Compound & System & Functional & Remark & C-Ti bond distance at the defect site [Å] \\
\hline
monoclinic zirconium(IV) oxide & C at the O position adjacent to Ti at the Zr position, charge state -2, 4-fold coordinated O site, C1 symmetry & PBEsol at r²SCAN's lattice & the structure may be metastable in r2SCAN & 1.891 \\